Simulation summary

MgMnSiO4 olivine by r²SCAN+U and HSE06 => electronic permittivity 2.95, ionic permittivity 5.17, refractive index 1.72, birefringence 0.006, reflectance below the gap 0.070, electronic polarisability 7.28 Å³ per formula unit
Hf3ZrO8 [P-1] by HSE06 => electronic permittivity 4.34, refractive index 2.08, birefringence 0.078, reflectance below the gap 0.123, electronic polarisability 17.5 Å³ per formula unit
MgZn7O8 [P3m1] by r2SCAN => electronic permittivity 4.06, ionic permittivity 4.43, refractive index 2.01, birefringence 0.013, reflectance below the gap 0.113, electronic polarisability 22.8 Å³ per formula unit
Mn2ZrWO8 [Cmmm] by HSE06 => electronic permittivity 5.19, refractive index 2.28, birefringence 0.446, reflectance below the gap 0.152, electronic polarisability 19.3 Å³ per formula unit